Calculations on SrPdAl3 [Cmcm] with r²SCAN yield an unscreened intraband plasma energy of 4.01 eV, a minimum Drude plasma frequency over polarization directions of 3.73 eV, an energy of the lowest plasmon mode of 13.04 eV, a −ε′/ε″ (633 nm) of 0.44, an absorptance averaged over the solar spectrum in the opaque limit of 38 % and a daylight transmittance of a 10 nm film of 30 %.
Calculations on VCoAl2 [P4/mmm] with r²SCAN yield an unscreened intraband plasma energy of 3.66 eV, an energy of the lowest plasmon mode of 18.95 eV, a −ε′/ε″ (633 nm) of 0.14, an absorptance averaged over the solar spectrum in the opaque limit of 44 %, a daylight transmittance of a 10 nm film of 30 % and a mean imaginary dielectric constant ε₂ due to interband transitions at wavelengths of 800 to 2500 nm of 36.